First-principles data

[PBEsol ΔSCF on r2SCAN+rVV10 geometries] dried a-SiO2 with strained, exposed Si atoms and 1.4 free OH groups per nm², C atom (bonded to H, O and C) of intact adsorbed benzaldehyde, at a coverage of 0.69/nm² (remark: not checked against measurements; one small patch, and a learned potential made the glass; the surface is metastable, as it has a lower form; at best metastable, as a reacted form is lower; less sure, as electrons probably drifted into a level that the hole pulls down): core-level C 1s binding-energy shift (relative to C bonded to H, O and C in gaseous benzaldehyde) = 0.53 eV
[PBEsol ΔSCF on r2SCAN+rVV10 geometries] clean amorphous InGaZnO4, C atom (in C5H5Mg; bonded to H and 2 C, and to Zn of the surface) of reacted MgCp2 (split into C5H5Mg (on O and Zn) and C5H5 (on In)), at a coverage of 0.86/nm² (remark: not checked against measurements; one small patch, and a learned potential made the glass; other products may be lower): shift in carbon 1s binding energy from that of carbon bonded to H, 2 C and Mg in gaseous bis(cyclopentadienyl)magnesium = -0.06 eV